Computed values

formula & symmetry & case & functional & remark & indium-115 isotropic HFC constant [MHz] & axial hyperfine parameter b for indium-115 (with A∥ = a + 2b) [MHz] \\
\hline
cubic In$_2$O$_3$ & - & Zn-on-In substitution adjacent to a H interstitial defect (Zn$_{\mathrm{In}}$–H$_{\mathrm{i}}$), charge +1, spin 1/2, on the In site with 6 O at a mean 2.19 Å, about C1 symmetry, nucleus: In with 6 O at 2.15 to 2.26 Å, 2.26 Å from the atom with the most spin & DD-PBE0 on HSE06 geometries & the isotropic part lacks core polarization & -57.9 & -1.88 \\
ZnGaInO$_4$ & #10 & Al-on-Ga substitution adjacent to an O interstitial (Al$_{\mathrm{Ga}}$–O$_{\mathrm{i}}$), Ga and Zn ordered in rows, charge +1, spin 1/2, about Cs symmetry, nucleus: In with 6 O at 2.16 to 2.24 Å, 4.62 Å from the atom with the most spin & r2SCAN on HSE06 geometries & the isotropic part lacks core polarization & -18.4 & 0.20 \\